Computed values

Q: What does PBEsol give for Se3Zr2 (R-3, no. 148)?
A: The volume is 22.7 Å³ per atom.